First-principles data

At the r2SCAN+rVV10 level, antipolar orthorhombic (Pbca) ZrO2 doped with 6.25 cat.% Lu, charge-compensated by oxygen vacancies on 1.56% of the O sites (clamped to the polar phase's (111) plane at -2% biaxial strain, in its own lowest orientation, one quasi-random Zr30Lu2O63 cell) shows an effective coordination number of Lu of 6.4, a mean bond length of Lu of 2.201 Å, an effective coordination number of Zr of 6.7, a mean bond length of Zr of 2.133 Å, an effective coordination number of O of 3.4 and a mean bond length of O of 2.135 Å.